Calculated properties

1. near-interface C_N in the pseudomorphic Al0.25Ga0.75N/GaN(0001) heterostructure, Ga-face GaN(0001)/Al0.25Ga0.75N, interface no. 1, 4.2 Å on the GaN side: TASK (remark: one site in one model; one charge is only metastable; the same calculation in HSE06 missed its lab check) +1/0 CTL relative to the GaN VBM -0.11 eV
2. substitutional C on the Ga site near the interface of SiO2 on the polar faces of GaN, Ga-face GaN(0001)/SiO2, interface no. 1, 3.7 Å on the GaN side: HISS (remark: one site in one model; the same calculation in HSE06 missed its lab check) +2/+1 CTL relative to the GaN VBM 0.81 eV, +1/0 CTL relative to the GaN VBM 3.05 eV, 0/-1 CTL relative to the GaN VBM 3.64 eV
3. C replacing Ga near the interface between an Al2O3 overlayer and GaN(0001), Ga-face GaN(0001)/Al2O3, interface no. 1, 3.3 Å on the GaN side: hybrid DFT (HSE06) (remark: one site in one model; a metastable level; this method missed its lab check) +2/+1 CTL relative to the GaN VBM 0.42 eV, +1/0 CTL relative to the GaN VBM 3.16 eV, 0/-1 CTL relative to the GaN VBM 3.07 eV
4. V_Ga near the Al2SiO5/GaN(0001) interface, depth 6.1 Å in GaN, interface 1 = Ga-polar (0001) GaN meeting Al2SiO5, 4 N nearest neighbours: DFT (r2SCAN) (remark: one site in one model; the defect moves or rebonds away from this site; the same calculation in HSE06 missed its lab check) +2/0 CTL relative to the GaN VBM 0.36 eV
5. Si DB (N_3 back-bonds) with added H near the Si3N4/GaN(1-100) interface, in the amorphous Si3N4, 4.5 Å away from interface 1: hybrid DFT (HSE06) (remark: one site in one model; the glass itself may hold the carrier; a lower structure may be missing; involves a charge at which the stack's own anions bond to each other; this method missed its lab check) +2/+1 CTL relative to the GaN VBM 0.91 eV, +2/0 CTL relative to the GaN VBM 0.92 eV
6. near-interface Ga vacancy in a pseudomorphic Al0.5Ga0.5N/GaN(0001) heterostructure, depth 1.0 Å in GaN, interface 1 = Ga-polar (0001) GaN meeting Al0.5Ga0.5N, 4 N nearest neighbours: DFT (r2SCAN) (remark: one site in one model; one charge is only metastable; the defect moves or rebonds away from this site; a broken-symmetry spin state; the same calculation in HSE06 missed its lab check) +2/+1 CTL relative to the GaN VBM -0.16 eV